DFT results

K2Li(SCN)3 (Pna21, No. 33) by r²SCAN shifted to the HSE06 gap => real part of the refractive index for E ∥ a at 589 nm 1.82, refractive index n along [010] at λ = 589 nm 1.77, n (E ∥ c, λ = 589 nm) 1.79
CoMoSeO6 (P21212, No. 18) by r²SCAN+U+rVV10 shifted to the HSE06 gap => real part of the refractive index for E ∥ a at 589 nm 2.31, refractive index n along [010] at λ = 589 nm 2.39, n (E ∥ c, λ = 589 nm) 2.14
CuPtSbSe3 (P212121, No. 19) by r²SCAN shifted to the HSE06 gap => real part of the refractive index for E ∥ a at 589 nm 4.29, refractive index n along [010] at λ = 589 nm 4.38, n (E ∥ c, λ = 589 nm) 4.37
Sr3Al2P4 (C2/c, No. 15) by r²SCAN shifted to the HSE06 gap => index of refraction at 589 nm for light polarized 34° from the c-axis 2.96, n(589 nm) at 35° from the a axis 3.03, refractive index n along [010] at λ = 589 nm 3.09
C7H20Cl3CoN4O5 (Pc, No. 7) by r²SCAN+rVV10 shifted to the HSE06 gap => RI at 589 nm (close to the ab-plane normal) 1.67, refractive index n along [010] at λ = 589 nm 1.67, n(589 nm) at 3° from the a axis 1.69
Ba12Cl5F19 (P-62m) by r²SCAN shifted to the HSE06 gap => index of refraction at 589 nm for light polarized perpendicular to the c-axis 1.63, n (E ∥ c, λ = 589 nm) 1.64
KSn2(PO4)3 (R-3) by r²SCAN shifted to the HSE06 gap => index of refraction at 589 nm for light polarized perpendicular to the c-axis 1.64, n (E ∥ c, λ = 589 nm) 1.65
Na2ZrBr6 (R-3, No. 148) by r²SCAN+rVV10 shifted to the HSE06 gap => index of refraction at 589 nm for light polarized perpendicular to the c-axis 1.98, n (E ∥ c, λ = 589 nm) 1.99
C16H15NO3 (P-1, No. 2) by r²SCAN+rVV10 shifted to the HSE06 gap => index of refraction at 589 nm for light polarized 43° from the c-axis 1.64, index of refraction at 589 nm for light polarized 57° from the c-axis 1.78, n(589 nm) at 34° from the a axis 2.18
C12H12N4NiO4 (Fddd) by r²SCAN+rVV10 shifted to the HSE06 gap => real part of the refractive index for E ∥ a at 589 nm 1.67, refractive index n along [010] at λ = 589 nm 1.72, n (E ∥ c, λ = 589 nm) 1.91
VO(H2PO4)2 (P4/ncc) by r²SCAN+U shifted to the HSE06 gap => index of refraction at 589 nm for light polarized perpendicular to the c-axis 1.64, n (E ∥ c, λ = 589 nm) 1.76
NaAsF4 (P21/c, No. 14) by r²SCAN+rVV10 shifted to the HSE06 gap => index of refraction at 589 nm for light polarized 43° from the c-axis 1.47, n(589 nm) at 39° from the a axis 1.55, refractive index n along [010] at λ = 589 nm 1.55
langasite-type Ba3Ga3TaSi2O14 by r²SCAN shifted to the HSE06 gap => index of refraction at 589 nm for light polarized perpendicular to the c-axis 1.80, n (E ∥ c, λ = 589 nm) 1.83
CsHgAsO4 (P21/m, No. 11) by r²SCAN shifted to the HSE06 gap => index of refraction at 589 nm for light polarized 38° from the c-axis 1.78, refractive index n along [010] at λ = 589 nm 1.81, n(589 nm) at 21° from the a axis 1.90
Na2CuAlAs2 (Ibam, No. 72) by r²SCAN shifted to the HSE06 gap => real part of the refractive index for E ∥ a at 589 nm 3.56, refractive index n along [010] at λ = 589 nm 3.36, n (E ∥ c, λ = 589 nm) 3.72
Ba3CeAl2O8 (P-3m1, No. 164) by r²SCAN shifted to the HSE06 gap => index of refraction at 589 nm for light polarized perpendicular to the c-axis 1.90, n (E ∥ c, λ = 589 nm) 1.96
Na2ScNpTe4 (P2/m) by r²SCAN+rVV10 shifted to the HSE06 gap => RI at 589 nm (close to the ab-plane normal) 2.81, refractive index n along [010] at λ = 589 nm 3.62, n(589 nm) at 4° from the a axis 3.73
HgGaTeCl (P3m1, No. 156) by r²SCAN+rVV10 shifted to the HSE06 gap => index of refraction at 589 nm for light polarized perpendicular to the c-axis 2.90, n (E ∥ c, λ = 589 nm) 2.71
RbCoScS3 (P21/m) by r²SCAN shifted to the HSE06 gap => n(589 nm) at 28° from the a axis 2.09, index of refraction at 589 nm for light polarized 50° from the c-axis 2.46, refractive index n along [010] at λ = 589 nm 2.48
Na3Yb2CrO6 (C2/m, No. 12) by r²SCAN+U shifted to the HSE06 gap => index of refraction at 589 nm for light polarized perpendicular to the ab-plane 1.72, real part of the refractive index for E ∥ a at 589 nm 1.83, refractive index n along [010] at λ = 589 nm 1.83
RbAgUS3 (Cmcm, No. 63) by r²SCAN+rVV10 shifted to the HSE06 gap => real part of the refractive index for E ∥ a at 589 nm 2.58, refractive index n along [010] at λ = 589 nm 2.18, n (E ∥ c, λ = 589 nm) 2.44
NiSeO4 (Cmcm, No. 63) by r²SCAN+U shifted to the HSE06 gap => real part of the refractive index for E ∥ a at 589 nm 1.88, refractive index n along [010] at λ = 589 nm 1.89, n (E ∥ c, λ = 589 nm) 1.92
Ag3RhF6 (P21/c, No. 14) by r²SCAN shifted to the HSE06 gap => index of refraction at 589 nm for light polarized 21° from the c-axis 1.85, n(589 nm) at 11° from the a axis 1.86, refractive index n along [010] at λ = 589 nm 1.89
CuPtTaO6 (P42nm) by r²SCAN shifted to the HSE06 gap => index of refraction at 589 nm for light polarized perpendicular to the c-axis 3.27, n (E ∥ c, λ = 589 nm) 3.07